* D03 Fe3Al: LAK N(E) within ~0.2 eV of EF 0.868 states/eV per atom, mean Fermi velocity ⟨vF⟩ 3.199 10⁵ m/s, spin polarization near the Fermi level -66.38 %, highest spin magnetic moment among all atomic sites 2.897 Bohr magnetons; vs lab value: ordered moment = 2.14 μB (ordered bcc, for Fe, Fe site with eight Fe neighbours)